{"compound": "Y5Rh2O12", "space_group": "C2/m", "method": "GGA-PBEsol", "theoretical density [g/cc]": 5.726, "mean distance to the closest neighbouring atom [Å]": 2.104, "cell length a [Å]": 12.21, "b lattice parameter [Å]": 5.842, "c lattice constant [Å]": 7.171, "β (conventional cell) [degrees]": 107.2}
{"compound": "VMo2 intermetallic", "space_group": "P2_1/m", "system": "(001) face, 14.9 Å slab", "method": "r²SCAN", "electronic DOS in a window of about ±0.2 eV centered on the Fermi energy [states/eV per atom]": 0.654}